[PBEsol on HSE06 geometries] 4H-SiC, Ir_Si center, 4H polytype, charge -1, spin 1, on the hexagonal site of Si, about Cs symmetry, nucleus: Si with 4 C at 1.85 to 1.90 Å, 3.08 Å from the atom with the most spin, mean of 2 alike (remark: the ground state is unsure; the isotropic part lacks core polarization): A_iso(²⁹Si) = -11.4 MHz, axial component b of the ²⁹Si hyperfine tensor (A∥ = a + 2b) = -0.38 MHz